DFT results

Bi2TeO6 in P21/c (at 600 K) was studied in r2SCAN, where its cubic forces at classical thermal displacements percent of harmonic equals 19, its four phonon percent of heat carrying phonons scattering equals 17 and its tunnelling percent of conductivity equals 22.